Simulation summary

Sc4NbGa3 in I4/mcm / r²SCAN / average QTAIM atomic volume of Sc: 12.5 Å^3 / average QTAIM atomic volume of Nb: 21.1 Å^3 / average QTAIM atomic volume of Ga: 27.7 Å^3
Ca₂Rh₃ZnAs₄ in P4̄m2 / r²SCAN / average QTAIM atomic volume of Ca: 13.7 Å^3 / average QTAIM atomic volume of Rh: 20.0 Å^3 / average QTAIM atomic volume of Zn: 14.2 Å^3 / average QTAIM atomic volume of As: 20.4 Å^3
Na₃Cr₂SbTe₆ in C2/m / r2SCAN+rVV10 / average QTAIM atomic volume of Na: 10.2 Å^3 / average QTAIM atomic volume of Cr: 12.7 Å^3 / average QTAIM atomic volume of Sb: 23.7 Å^3 / average QTAIM atomic volume of Te: 41.9 Å^3
manganese in Cmcm / r²SCAN / average QTAIM atomic volume of Mn: 14.7 Å^3
Rh3Pt2Ga3 in Immm / r²SCAN / average QTAIM atomic volume of Rh: 16.1 Å^3 / average QTAIM atomic volume of Pt: 16.8 Å^3 / average QTAIM atomic volume of Ga: 10.5 Å^3
ScFe₃B₂ in P6/mmm / r²SCAN / average QTAIM atomic volume of Sc: 10.2 Å^3 / average QTAIM atomic volume of Fe: 11.6 Å^3 / average QTAIM atomic volume of B: 9.6 Å^3
Na₄SbI in I4₁/amd / r2SCAN+rVV10 / average QTAIM atomic volume of Na: 11.9 Å^3 / average QTAIM atomic volume of Sb: 83.2 Å^3 / average QTAIM atomic volume of I: 69.0 Å^3
Y₂NiPt₃Ga₂ in P3m1 / r²SCAN / average QTAIM atomic volume of Y: 14.4 Å^3 / average QTAIM atomic volume of Ni: 15.5 Å^3 / average QTAIM atomic volume of Pt: 23.7 Å^3 / average QTAIM atomic volume of Ga: 14.8 Å^3
MgHfPdPt in F4̄3m / r²SCAN / average QTAIM atomic volume of Mg: 5.4 Å^3 / average QTAIM atomic volume of Hf: 13.1 Å^3 / average QTAIM atomic volume of Pd: 22.2 Å^3 / average QTAIM atomic volume of Pt: 27.1 Å^3
Tl₂MnI₅ in P1 / r2SCAN+U+rVV10 / average QTAIM atomic volume of Tl: 33.2 Å^3 / average QTAIM atomic volume of Mn: 15.0 Å^3 / average QTAIM atomic volume of I: 45.5 Å^3
AgMg₅Se₆ in C2/m / r²SCAN / average QTAIM atomic volume of Ag: 18.0 Å^3 / average QTAIM atomic volume of Mg: 6.1 Å^3 / average QTAIM atomic volume of Se: 33.4 Å^3
LaIrAs2 in Cmcm / r²SCAN / average QTAIM atomic volume of La: 21.8 Å^3 / average QTAIM atomic volume of Ir: 20.9 Å^3 / average QTAIM atomic volume of As: 20.6 Å^3
Bi12NiO20 in C2 / r2SCAN+U / average QTAIM atomic volume of Bi: 19.7 Å^3 / average QTAIM atomic volume of Ni: 9.2 Å^3 / average QTAIM atomic volume of O: 14.1 Å^3
Sr₃IrCu in Pmmn / r²SCAN / average QTAIM atomic volume of Sr: 23.6 Å^3 / average QTAIM atomic volume of Ir: 42.4 Å^3 / average QTAIM atomic volume of Cu: 38.7 Å^3
Pd₂PtCd in Cmmm / r²SCAN / average QTAIM atomic volume of Pd: 15.6 Å^3 / average QTAIM atomic volume of Pt: 17.8 Å^3 / average QTAIM atomic volume of Cd: 14.4 Å^3
CrPt12Ga3 in P4/mmm / r²SCAN / average QTAIM atomic volume of Cr: 9.4 Å^3 / average QTAIM atomic volume of Pt: 16.5 Å^3 / average QTAIM atomic volume of Ga: 10.3 Å^3
Sr₂NiSi₃ in Pmm2 / r²SCAN / average QTAIM atomic volume of Sr: 19.3 Å^3 / average QTAIM atomic volume of Ni: 20.6 Å^3 / average QTAIM atomic volume of Si: 24.6 Å^3
NbPd₁₂Sn₃ in P4/mmm / r²SCAN / average QTAIM atomic volume of Nb: 12.7 Å^3 / average QTAIM atomic volume of Pd: 16.1 Å^3 / average QTAIM atomic volume of Sn: 15.7 Å^3
CaMnCuC in P4/nmm / r²SCAN / average QTAIM atomic volume of Ca: 14.0 Å^3 / average QTAIM atomic volume of Mn: 9.6 Å^3 / average QTAIM atomic volume of Cu: 20.1 Å^3 / average QTAIM atomic volume of C: 15.5 Å^3
BCBF in Cm / r²SCAN / average QTAIM atomic volume of Ba: 24.8 Å^3 / average QTAIM atomic volume of Ca: 11.0 Å^3 / average QTAIM atomic volume of B: 1.8 Å^3 / average QTAIM atomic volume of O: 16.4 Å^3 / average QTAIM atomic volume of F: 15.6 Å^3
Y₄CuS₃ in Cmmm / r²SCAN / average QTAIM atomic volume of Y: 15.7 Å^3 / average QTAIM atomic volume of Cu: 28.8 Å^3 / average QTAIM atomic volume of S: 27.3 Å^3
Fr3Sn2Br9 in P-3m1 / r2SCAN+rVV10 / average QTAIM atomic volume of Fr: 42.5 Å^3 / average QTAIM atomic volume of Sn: 17.9 Å^3 / average QTAIM atomic volume of Br: 37.9 Å^3
Cu₂Cr₃TaS₈ in Pmma / r²SCAN / average QTAIM atomic volume of Cu: 13.5 Å^3 / average QTAIM atomic volume of Cr: 9.6 Å^3 / average QTAIM atomic volume of Ta: 12.1 Å^3 / average QTAIM atomic volume of S: 22.1 Å^3
InNb4Te8 in Imm2 / r2SCAN+rVV10 / average QTAIM atomic volume of In: 23.3 Å^3 / average QTAIM atomic volume of Nb: 16.3 Å^3 / average QTAIM atomic volume of Te: 34.4 Å^3
La₃Ga₁₁ in Immm / r²SCAN / average QTAIM atomic volume of La: 22.7 Å^3 / average QTAIM atomic volume of Ga: 20.0 Å^3
YZr₂N₃ in I4/mmm / r²SCAN / average QTAIM atomic volume of Y: 12.0 Å^3 / average QTAIM atomic volume of Zr: 12.0 Å^3 / average QTAIM atomic volume of N: 13.6 Å^3
Am2CrGa6 in Fm-3m / r²SCAN / average QTAIM atomic volume of Am: 21.9 Å^3 / average QTAIM atomic volume of Cr: 14.3 Å^3 / average QTAIM atomic volume of Ga: 19.8 Å^3
Pd2PtBi in P4/mmm / r²SCAN / average QTAIM atomic volume of Pd: 16.1 Å^3 / average QTAIM atomic volume of Pt: 19.2 Å^3 / average QTAIM atomic volume of Bi: 18.1 Å^3
La₆NiRuIn₂ in R3̄ / r²SCAN / average QTAIM atomic volume of La: 27.7 Å^3 / average QTAIM atomic volume of Ni: 22.7 Å^3 / average QTAIM atomic volume of Ru: 26.8 Å^3 / average QTAIM atomic volume of In: 51.2 Å^3
indium monotelluride in P4/m / r2SCAN+rVV10 / average QTAIM atomic volume of In: 26.3 Å^3 / average QTAIM atomic volume of Te: 44.5 Å^3
Sc₂AgGa₃ in P3m1 / r²SCAN / average QTAIM atomic volume of Sc: 12.0 Å^3 / average QTAIM atomic volume of Ag: 22.9 Å^3 / average QTAIM atomic volume of Ga: 21.1 Å^3
Mg₉Ni₄In₁₁ in Cmmm / r²SCAN / average QTAIM atomic volume of Mg: 7.3 Å^3 / average QTAIM atomic volume of Ni: 18.3 Å^3 / average QTAIM atomic volume of In: 30.6 Å^3